Computed values

## Mg3Cd3Se5Te (P3m1, #156), iodine dopant on a selenium site (I_{Se}) (site 5 of 5), 1 in every 20 substituted
MS0 results
remark: doubtful: it includes the strain energy of another functional's geometry
substitution energy: 2.0 eV

## Ga8Te3Se5 (Pm), neutral Cu interstitial, 32-atom cell
rVV10 results
theoretical HOMO-LUMO gap: 0.000 eV

## TiVO4 (P21/m, #11)
PBEsol+DMFT results
highest long-lived on-site d-electron moment in the paramagnetic (PM) phase: 0.960 μ_B
instantaneous d-shell moment (maximum over sites): 1.580 μ_B

## Y4Ag2InGa(11-20) slab (R-3m, #166), thickness t = 5.1 Å
HSE06 hybrid DFT results
remark: doubtful: it includes the strain energy of another functional's geometry
γ_surf: 1.1 J m⁻²

## FeGa3 (P42/mnm)
PBEsol+DMFT results
highest long-lived on-site d-electron moment in the paramagnetic (PM) phase: 0.058 μ_B
instantaneous d-shell moment (maximum over sites): 1.638 μ_B

## CsKNa2Te2(10-10) slab (P-3m1, #164), thickness t = 4.6 Å
mBEEF results
remark: doubtful: it includes the strain energy of another functional's geometry
γ_surf: 0.5 J m⁻²

## VCr3 (Cmcm)
WC results
DOS within ~0.2 eV of E_F: 0.558 states/eV per atom

## LaAuS2 (Pmma, #51)
PET-MAD-S 1.6 (machine-learned potential) results
heat of formation: -1.6 eV atom⁻¹